DFT results

| compound | space group | system | theory | remark | result |
|---|---|---|---|---|---|
| film of HfO2 on nitrided-SiO2/Si(001) | - | N atom (bonded to 2 Si at 1.67 to 1.74 Å and 1 Hf at 2.22 Å; 0.1 Å into the amorphous HfO2 from the SiO2/HfO2 interface nearest the channel's lower face) in a stack | HSE06 ΔSCF | atoms' shifts narrowly missed their lab check; one small model of the interface | XPS binding energy of N 1s from the silicon valence-band edge, calibrated to a single measured peak 396.61 eV |
| Ru | P63/mmc | open step along [1-100] on the (0001) surface, unreconstructed, one layer high, from the vicinal (11-28) surface with terraces 5.4 Å wide, mean of two alternating steps, mean over the Ru atoms with 6 neighbours within 3.15 Å | GGA-PBEsol | - | outward displacement from the bulk position normal to the vicinal surface -0.18 Å; mean signed deviation of bond lengths from their bulk values -3.1 %; occupied d-band center relative to the Fermi level -2.45 eV |
| cubic NiSi2 | #225 | substrate-free layer, 0.62 nm thick, parallel to the (111) plane, atomic layers: 6, termination: Si on Ni (both surfaces), as-cut outer layer spacing: 0.78 Å, adsorbate: F (ordered, top surface), coverage: 8 atoms/nm² | r²SCAN | - | DOS at EF per conductor atom 0.441 states/(eV atom) |
| β-N4Si3 | #176 | Hf-for-Si substitution, charge -1, spin 1/2, about Cs symmetry, nucleus: Hf with 5 N at 2.00 to 2.72 Å, part of the defect and with the most spin | HSE | hardly checked against measurements for such a metal; the orbital term is left out, and may be large; the isotropic part lacks core polarization | Hf-177 isotropic HFCC 34.0 MHz; ¹⁷⁷Hf dipolar HFC A_dip (A∥ = A_iso + 2A_dip) 14.9 MHz |